* PtS₆Sn₂ in #12: r2SCAN+D3(BJ) average bond length from Sn to its 6 closest atoms 2.562 Å
* Cu2Fe2Co2Sn3Ge in Pmm2: DFT-PBEsol average bond length from Sn to its 6 closest atoms 2.573 Å
* SnPb2Se4 in Cm: rVV10 average bond length from Sn to its 6 closest atoms 3.023 Å, average bond length from Pb to its 6 closest atoms 3.098 Å
* HfO₁₂Sn₃Zn₄ in #2: DFT-r2SCAN average bond length from Sn to its 6 closest atoms 2.073 Å
* SnGeHf2Br12 in C2/m: r2SCAN+rVV10 average bond length from Sn to its 6 closest atoms 2.934 Å, average bond length from Ge to its 6 closest atoms 2.788 Å
* F₁₂Li₄NbSn in #12: DFT-r2SCAN average bond length from Sn to its 6 closest atoms 1.987 Å, average bond length from Nb to its 6 closest atoms 1.991 Å
* Cu₂F₁₂SiSn in #2: DFT-HSE06 average bond length from Sn to its 6 closest atoms 1.968 Å
* Ag₂Cu₂In₃Ni₄Sn in #44: DFT-r2SCAN average bond length from Sn to its 6 closest atoms 2.601 Å